First-principles data

At the HISS level, a regular Si-Si bond with added H near the interface of SiO2 on Si(001) (0.2 Å into the amorphous SiO2 from interface 2) (remark: one site in one model; the passivant doesn't stay bonded at the defect; the defect moves or rebonds away from this site; the same calculation in HSE06 missed its lab check) shows an E(+1/-1) − EV, with EV of Si of 1.07 eV.